Simulation summary

Within MACE-MPA-0 (machine-learned potential), a neutral vacant aluminum site in LaGa6Al (P4/mmm) (32-atom cell, from the pure elements) is found to have a ΔE_f of 0.11 eV. Within SCAN+rVV10, a neutral vacant potassium site (site 1 of 2) in K2PbHfSe4 (P2/m) (32-atom cell, from the pure elements) (remark: doubtful: it includes the strain energy of another functional's geometry) is found to have a ΔE_f of 2.59 eV. A neutral Rh vacancy (site 1 of 4) in Ru2Rh9Pt (P4/mmm) (48-atom cell, from the pure elements) was studied in GGA-PBEsol, where its ΔE_f equals 1.99 eV. A neutral vacant sodium site in Na2HgBr4 (Cmmm) (28-atom cell, from the pure elements) was studied in TM (remark: doubtful: it includes the strain energy of another functional's geometry), where its ΔE_f equals 4.18 eV. Within HSE, a neutral vacant zinc site in BaZn2Ga6 (P4/mmm) (36-atom cell, from the pure elements) (remark: doubtful: it includes the strain energy of another functional's geometry) is found to have a ΔE_f of 0.65 eV. A neutral vacant thallium site in LiTl2SbCl6 (C2/m) (30-atom cell, from the pure elements) was studied in HSE, where its ΔE_f equals 2.27 eV. Within optB88-vdW, a neutral Se-on-S antisite (site 2 of 3) in Ge7S3SeTe3 (P1) (70-atom cell, from the pure elements) (remark: doubtful: it includes the strain energy of another functional's geometry) is found to have a ΔE_f of 0.27 eV. Within GGA-PBEsol, a neutral vacant oxygen site (3-fold site) in LiCoPO4 (C2/c) (42-atom cell, from the pure elements) is found to have a ΔE_f of 4.35 eV.